{"compound": "rubidium sodium titanium fluoride (RbNaTiF6)", "space_group": "#216", "method": "GGA-PBE", "energy of formation [eV per atom]": -3.24}
{"compound": "tantalum tungsten niobium phosphide (TaWNbP3)", "space_group": "#8", "method": "PET-OMAD-S (machine-learned potential)", "energy of formation [eV per atom]": -0.88}
{"compound": "ordered VGe0.25Sn0.75", "space_group": "#10", "method": "MS2", "remark": "doubtful: it includes the strain energy of another functional's geometry", "energy of formation [eV per atom]": 0.22}
{"compound": "hafnium cobalt platinum silicide (HfCoPt2Si4)", "space_group": "#6", "method": "PET-OMat-S (machine-learned potential)", "energy of formation [eV per atom]": -0.54}
{"compound": "ordered GaSe0.5S0.5", "space_group": "#8", "method": "PBEsol+D3(BJ)", "energy of formation [eV per atom]": -0.66}
{"compound": "Ba2ZrNbO6", "space_group": "P4/mmm", "method": "SevenNet-l3i5 (machine-learned potential)", "energy of formation [eV per atom]": -2.98}
{"compound": "T1-phase NaNbO3", "method": "DFT-LDA", "remark": "doubtful: it includes the strain energy of another functional's geometry", "energy of formation [eV per atom]": -2.85, "observed": "NaNbO3 (Pbcm): formation enthalpy -1315.9 kJ/mol, or -2.7277 eV/atom (298 K)"}
{"compound": "sodium lead rhenium oxide (NaPb2ReO6)", "space_group": "#225", "method": "SevenNet-l3i5 (machine-learned potential)", "energy of formation [eV per atom]": -1.39}
{"compound": "titanium cobalt silicide (TiCoSi)", "space_group": "#62", "method": "GGA-PBEsol", "energy of formation [eV per atom]": -0.89}
{"compound": "BAl3N4", "space_group": "#6", "method": "WC", "remark": "doubtful: it includes the strain energy of another functional's geometry", "energy of formation [eV per atom]": -1.22}
{"compound": "As3Fe2AlO9", "space_group": "#65", "method": "GGA-PBEsol", "energy of formation [eV per atom]": -1.02}
{"compound": "ordered W0.25Mo0.75Ru", "space_group": "#187", "method": "MACE-MPA-0 (machine-learned potential)", "energy of formation [eV per atom]": 0.08}
{"compound": "ordered Zr0.5Ti0.5N", "space_group": "#166", "method": "GGA-PBE", "remark": "doubtful: it includes the strain energy of another functional's geometry", "energy of formation [eV per atom]": -1.74}
{"compound": "Cs6OBr4", "space_group": "R-3c", "method": "GGA-PBEsol", "energy of formation [eV per atom]": -1.71}
{"compound": "strontium iridium chromium oxide (Sr3IrCr2O9)", "space_group": "#15", "method": "PBE+U", "energy of formation [eV per atom]": -2.46}
{"compound": "NbTi3O8", "space_group": "Pmm2", "method": "r2SCAN meta-GGA", "energy of formation [eV per atom]": -3.14}
{"compound": "ordered Ni2Hf0.5Zr0.5Si2", "space_group": "#65", "method": "optB88-vdW", "energy of formation [eV per atom]": -0.72}
{"compound": "LaAg3Si2", "space_group": "P6/mmm", "method": "PET-OMAD-S (machine-learned potential)", "energy of formation [eV per atom]": -0.20}
{"compound": "rock-salt GeS", "space_group": "Fm-3m", "method": "r2SCAN+rVV10", "energy of formation [eV per atom]": -0.23, "observed": "GeS (orthorhombic, Pnma): formation enthalpy -0.358 eV/atom"}
{"compound": "TaMoS2Te2", "space_group": "#187", "method": "SCAN", "remark": "doubtful: it includes the strain energy of another functional's geometry", "energy of formation [eV per atom]": -0.53}
{"compound": "Pt5Pd3Si8", "space_group": "Pm", "method": "PET-OMAD-S (machine-learned potential)", "energy of formation [eV per atom]": -0.70}
{"compound": "Hf2PtNiSi2", "space_group": "P21/m", "method": "SCAN", "remark": "doubtful: it includes the strain energy of another functional's geometry", "energy of formation [eV per atom]": -1.09}
{"compound": "Sr2OCl2", "space_group": "Cmmm", "method": "LAK", "remark": "doubtful: it includes the strain energy of another functional's geometry", "energy of formation [eV per atom]": -2.80}
{"compound": "Sc5CoSb3", "space_group": "P63/mcm", "method": "MACE-MPA-0 (machine-learned potential)", "energy of formation [eV per atom]": -0.74}